Ti3Pt4 (space group I4/mmm), +1.6% uniaxial strain along [100] | MEAM (force field) | atomic volume 16 Å3/atom
InAlN2 (space group R3m), +1.6% biaxial strain in the (10-10) plane | evGW0@r2SCAN | computed bandgap 1.7 eV; vs measured: Al0.5In0.5N (alloy, wurtzite, P63mc): optical gap 2.56 eV (film, sputtered on sapphire, degenerate n-type 10^20-10^21 cm-3, Burstein-Moss shifted)
TaVP2 (space group Pmc2_1) | PBEsol | bulk modulus B0 177 GPa
GaIn2Cu3Te6 (space group Cm) | r2SCAN | enthalpy of formation -0.3 eV/atom